compound; symmetry; case; method; remark; result
aqueous cleavage of the Si-C bond of SiF3-CF3 (a cluster model of a low-k film, as made or after a plasma) by HF2⁻; -; microsolvated by 3 additional waters, etchant at 1 mol L⁻¹, second alternative to the lowest-energy path found, associative mechanism; LC-ωPBE-D3(BJ)/SMD//B3LYP-D4; "this method missed its lab check; rough, as a constrained structure stands in for a saddle"; Gibbs energy barrier at 25 °C (largest rise from the reactants or any minimum reached first) 116.0 kJ/mol
a shorted capacitor of polar (Pca21) Hf0.5Zr0.5O2 (001) between Si-ended CoSi2(001) electrodes; -; 8 cation planes thick, ordered alloy, fluorite-type CoSi2 strained to fit the film, abrupt single-domain model, polarization counted from cubic fluorite, with 1/2 N added for each outermost cation at its top interface, polarized toward the top interface; PBEsol on r²SCAN+rVV10 geometries; "the same calculation in HSE06 missed its lab check; the electrode is strained by up to 5.1%"; "electron barrier (interface that the polarization points away from) 1.21 eV; electron barrier (interface that the polarization points toward) 0.81 eV; hole barrier (interface that the polarization points away from) 2.81 eV; hole barrier (interface that the polarization points toward) 3.21 eV"
amorphous phase of In-Ga-Zn-O with 5:1:3 cation stoichiometry; -; "O atom (bonded to 4 In; 3.03 Å from the defect) at interstitial H (charge +1; as a hydroxyl; nearest metals Ga at 2.3 Å, In at 2.5 Å, Ga at 2.8 Å, In at 2.9 Å and Zn at 3.0 Å)"; LAK on r²SCAN geometries; "such values missed their lab check; a learned potential made the glass; includes a lasting rearrangement of the glass; the sign means little, as η is near 1"; quadrupole coupling C_Q of ¹⁷O 1.33 MHz
gaseous dimethyl disulfide (Me2S2); -; "C atom (bonded to 3 H and S; one of 2 alike), isolated molecule"; CCSD(T) with a fixed core hole on r²SCAN+rVV10 geometries; -; core-level C 1s binding-energy shift (relative to C bonded to 4 H in gaseous CH4) 0.26 eV
a 5-atom Au cluster on bare RuO2(110); -; lowest heaped or upright form; DFT (PBEsol); the slab's magnetism may be an artefact; "shortest Au-Au distance within the cluster 2.63 Å; shortest distance to a surface O atom 2.09 Å; net Bader charge on the cluster 0.77 e; net Hirshfeld spin moment on the cluster 0.0 μB; adhesion energy against the free cluster frozen in this shape (positive if bound) 5.89 eV"
near-interface V_O, amorphous Al2O3 on 1L MoS2; -; in a-Al2O3, 4.8 Å from interface 2, site bonded to 3 Al, EF at the monolayer MoS2 VBM, referenced to molecular O2; HSE06+D3(BJ); "one site in one model; not checked against measurements"; "formation energy (charge +1) 3.80 eV; formation energy (charge 0) 6.91 eV"
a shorted capacitor of polar (Pca21) Hf0.5Zr0.5O2 (001) between O-ended IrO2(100) electrodes; -; 8 cation planes thick, ordered alloy, rutile IrO2 strained to fit the film, abrupt single-domain model, polarization counted from cubic fluorite, with 1/2 O removed for each outermost cation at its top interface, polarized away from the top interface; PBEsol with a finer k-mesh on r²SCAN+rVV10 geometries; the same calculation in HSE06 missed its lab check; "electron barrier (interface that the polarization points away from) 2.01 eV; electron barrier (interface that the polarization points toward) 1.09 eV; hole barrier (interface that the polarization points away from) 2.01 eV; hole barrier (interface that the polarization points toward) 2.93 eV"
fluorinated (111) facet of bixbyite In2O3 carrying 3.4 F per square nanometre; -; ligand transfer F* + SOCl2 → Cl* + SOFCl, which hands Cl to a top In atom (originally bonded to 3 O and 3 F), in-plane supercell area: 1.78 nm2; transition-state theory on rev-vdW-DF2//r²SCAN+rVV10; "r2SCAN+rVV10 missed its lab check on barriers; a higher saddle may lie on the way; the barrier may be largely the molecule's release from another site; the products lie above the transition state; the reagent may bind far more strongly at the surface's O"; "log10 of the rate constant of crossing the barrier in s⁻¹ (from the adsorbed state, 150 °C) -2.4; log10 of the rate constant of crossing the barrier in s⁻¹ (from the adsorbed state, 250 °C) 0.4; log10 of the rate constant of crossing the barrier in s⁻¹ (from the adsorbed state, 350 °C) 2.4"
bare GaAs(110); -; etch step CH2F2(g) → CH2F (on 1 As) + F (on 1 Ga) (CH2F2 breaking its C-F bond), 1.35 nm² cell; HSE06-D3(BJ)//r²SCAN+rVV10; not checked against measurements; "activation barrier (from the adsorbed state) 1.03 eV; transition-state energy (relative to the separated reactants) 0.71 eV; reverse barrier 1.60 eV; overall barrier (largest rise from any state to a later one) 1.03 eV"
added bromine atom in amorphous TaN; -; in one cell, at the most stable site, with nearby atoms Ta 2.63, Ta 2.70, Ta 2.70, N 2.72, N 2.76, N 2.95, N 2.99, Ta 3.12 Å away; r2SCAN meta-GGA; "a most stable site has a host atom moved to another place, and a lower one may have been missed; a learned potential made the glass"; "Bader charge of Br -0.56 e; rough partial volume of Br 17.4 Å³; largest displacement of a host atom (one of N) 4.32 Å"
ligand-exchange pathway from Pt(CH2CHCH2)2 + AlH3 to PtH(CH2CHCH2) + AlH2(CH2CHCH2) in the gas phase; -; -; transition-state theory with Eckart tunneling on ωB97M-V//ωB97X-D3(BJ); "not checked against measurements; in ωB97M-V at 300 °C it's limited by the products' separation, so only an upper bound; a lower saddle may exist; overstated, as the saddle lies below the reactants; the pair may be trapped as a complex"; "log10 of the rate constant in cm³ molecule⁻¹ s⁻¹ (100 °C, high-pressure limit) -18.2; log10 of the rate constant in cm³ molecule⁻¹ s⁻¹ (200 °C, high-pressure limit) -15.7; log10 of the rate constant in cm³ molecule⁻¹ s⁻¹ (300 °C, high-pressure limit) -14.0; log10 of the rate constant in cm³ molecule⁻¹ s⁻¹ (400 °C, high-pressure limit) -12.9"
amorphous In-Ga-Zn oxide (In:Ga:Zn = 3:2:1); -; O atom (bonded to 2 Ga and 1 Zn at 1.81 to 1.95 Å), defect-free, quenched sample 7; r²SCAN with semicore states; "such values missed their lab check; a learned potential made the glass"; quadrupole coupling C_Q of ¹⁷O 4.80 MHz
cubic germanium; Fd-3m, #227; Ge-site Sb impurity at the 90-degree Shockley partial dislocation, Burgers vector 1/6⟨112⟩, line along ⟨110⟩, glide plane (111), core structure: glide set, with the single-period reconstruction, one defect per 16.1 Å of line; r2SCAN meta-GGA; -; "distance from Sb to its nearest atom (in the bulk, charge +1) 2.63 Å; Löwdin charge of Sb (in the bulk, charge +1) 0.37 e"
the reaction Ir(MeCp)(cod)* → Ir(MeCp)* + cod* on Ir(211) precovered with 7.7 NH per nm²; -; 1.82 nm² cell, cod: 1,5-cyclooctadiene; rev-vdW-DF2; DFT didn't follow the whole path; "Ir-C distance in the transition state (breaking bond) 2.83 Å; magnitude of the transition state's imaginary frequency (rigid slab) 100 cm-1; net Bader charge on the adsorbate in the transition state 0.54 e; zero-point correction to the forward barrier -0.04 eV"
cubic ruthenium monoaluminide; Pm-3m, #221; Ir diffusion by exchange with a vacancy, at a Ru lattice site with a paired Ru vacancy, rich limits bounded by the pure elements or by spontaneously forming vacancies, no competing compounds included; PBEsol on r²SCAN geometries; "the same calculation in r2SCAN missed its lab check; diffusion in real samples may be far faster"; "activation energy of diffusion with equilibrium vacancies (Ru-rich) 4.45 eV; activation energy of diffusion with equilibrium vacancies (Al-rich) 3.20 eV"
non-polar orthorhombic (Pbcn) HfO2 with La on 12.5% of the cation sites and compensating vacancies on 3.12% of the O sites, with the dopants clustered on neighbouring sites; -; σ = 0, Hf28La4O62 supercell; r²SCAN+rVV10; -; "effective coordination number of La 5.3; mean bond length of La 2.343 Å; effective coordination number of Hf 5.8; mean bond length of Hf 2.087 Å; effective coordination number of O 2.9; mean bond length of O 2.099 Å"
m-hafnium dioxide; -; Mg_Hf-Ti_Hf complex, lowest-energy configuration for each charge state; HSE06 hybrid DFT; "the pair may not be bound; not checked against measurements"; "relaxation volume (charge -3, Fermi level at the valence band top) 1.6 Å³; relaxation volume (charge -3, Fermi level at the conduction band bottom) 1.4 Å³"
aqueous cleavage of the Si-O bond of Si(OH)2-O in the ring Si(OH)2O(SiH2O)3 (a cluster model of SiO2) by HF with HCl; -; 3 more waters included explicitly, 1 mol dm⁻³ etchant with its components already associated, proceeds associatively; B3LYP-D4/C-PCM; this method missed its lab check; Gibbs energy rise at 25 °C (between the two points that set ωB97M-V's barrier) 62.8 kJ/mol
CCHCHCHC* → CHCHCHC* + C* on a mixed Mo/Si-terminated (110) surface of tetragonal-phase MoSi2; -; -; harmonic transition-state theory on optB88-vdW//rev-vdW-DF2; the same calculation in rev-vdW-DF2 missed its lab check on barriers; "log10 of the forward rate constant in s⁻¹ (200 °C) 1.7; log10 of the forward rate constant in s⁻¹ (300 °C) 3.8; log10 of the forward rate constant in s⁻¹ (400 °C) 5.2; log10 of the backward rate constant in s⁻¹ (300 °C, per site at unit coverages) 4.2"
Ru(0001) with 0.25 ML of O in hcp hollows, (2×2); -; band of the symmetric C-H stretch of CH3 bonded to In (2 modes per cell) at the reacting site after the step InMe3 → InMe2* + Me*, slab model with a cell area of 1.0 nm²; r²SCAN+rVV10; "such values missed their lab check in r2SCAN+rVV10; the product may have lower forms"; "harmonic wavenumber (intensity-weighted mean) 3022 cm-1; anharmonic wavenumber (Morse estimate) 2894 cm-1; harmonic wavenumber with D in place of H 2164 cm-1"
the reaction CH3OH* → CH2OH* + H* on Mo(321) precovered with 1.2 C6H6 per nm²; -; 1.67 nm² cell; RPBE//rev-vdW-DF2; any barrier to entering the layer is left out; energy of the transition state relative to the gas-phase reactant 0.46 eV
magnesium interstitial in amorphous Y2O3; -; defect charge 0, energetically preferred site of each cell, arithmetic mean over cells; HSE06 on r²SCAN geometries; "not checked against measurements; a learned potential made the glass; charge or spin leaves the guest in some cells"; solution energy (against a free Mg atom) -1.02 eV
β-Si3N4(0001) with 6.0 NH2/nm² and 6.0 NH/nm²; -; band of the Si-N stretch of NH bonded to Ru and Si (one mode per cell) at the reacting site after the step N-H* + RuCp2 → N-Ru(C5H5)* + CpH, slab model with a cell area of 1.5 nm²; rev-vdW-DF2; "such values missed their lab check in r2SCAN+rVV10; the product may have lower forms"; harmonic wavenumber 860 cm-1
reaction NiCp(NO)(g) + 2 AlI3(g) + 4 H2(g) → NiAl(s) + AlCp(g) + 1/2 N2(g) + H2O(g) + 6 HI(g); -; -; rev-vdW-DF2; this method missed its lab check, putting depositions too far uphill; "electronic reaction energy 2.49 eV; reaction free energy with each gas at 1 bar (200 °C) 1.33 eV; reaction free energy with each gas at 1 bar (300 °C) 1.09 eV; reaction free energy with each gas at 1 bar (400 °C) 0.86 eV"